Simulation summary

Task: estimate the PET-OMAD-S (machine-learned potential) result for CaZnGa [P63/mmc].
Answer: lowest zone-center optical phonon frequency (negative if imaginary) 26.12 cm⁻¹